La₂MgCBi (space group #123) by r²SCAN+rVV10 -> minimum magnesium–carbon bond distance d_min 2.22 Å, minimum lanthanum–carbon bond distance d_min 2.66 Å, minimum lanthanum–bismuth bond distance d_min 3.47 Å